Calculated properties

Formula; Symmetry; Method; Reflectivity at 450 nm [%]; Reflectivity at 550 nm [%]; Reflectivity at 633 nm [%]; Reflectivity at 650 nm [%]
monoclinic LaCu2Sn2; C2/m, monoclinic; r²SCAN; 50; 53; 53; 52
orthorhombic tricopper silicide; Cmmm, orthorhombic; r²SCAN; 66; 69; 69; 69
tetragonal Ba2AuZn7; P-4m2, tetragonal; r²SCAN; 64; 68; 69; 69
hexagonal SRO; P6_3/mmc, hexagonal; r²SCAN; 14; 15; 22; 23
tetragonal InSb2Te; P4/mmm, tetragonal; r2SCAN+rVV10; 71; 67; 72; 71
orthorhombic Ba3InAlGe2; Imm2, orthorhombic; r²SCAN; 45; 43; 42; 43
tetragonal Sc2NiRu5B2; P4/mbm, tetragonal; r²SCAN; 50; 56; 67; 68
tetragonal BaCa3Pd; I4mm, tetragonal; r2SCAN+rVV10; 47; 61; 63; 64
hexagonal La3NiSn; P6_3/mmc, hexagonal; r²SCAN; 47; 56; 58; 57
La3PdGa3Ge2; P-62m; r²SCAN; 53; 57; 56; 56
NaCl-type neptunium bismuthide; -; r2SCAN+rVV10; 39; 38; 39; 39
Pt3Ge2; Cmcm; r²SCAN; 49; 52; 57; 57